## InGaZnO4 (amorphous, quench rate = 3 K/ps), Zn atom (bonded to 4 O; to 5 O without the defect; 3.92 Å from the defect) at interstitial H (charge -1; as a hydroxyl; nearest metals Ga at 2.3 Å, Zn at 2.5 Å, Zn at 2.6 Å, In at 3.0 Å and Zn at 3.1 Å)
DFT (r2SCAN) results
remark: not checked against measurements; a learned potential made the glass; it may ionize in a larger cell; metals trap two of the electrons, and in HSE06 such forms are almost never as stable as charge +1; without the cell's charged background, about 0.2 eV higher per unit of positive charge; with the core hole its sign may differ
initial-state Zn 1s core-level binding energy shift relative to the Zn average in the defect-free film: 0.09 eV
change in the atom's initial-state Zn 1s binding energy on introducing the defect: 0.36 eV